First-principles data

Calculations on W₂TeO₉ (Cmmm, no. 65) with DFT-r2SCAN yield a formation energy of -1.81 eV per atom.

With PET-OMat-S (machine-learned potential), we obtain for Al₂GaP₂As (Imm2, no. 44) a formation energy of -0.51 eV per atom.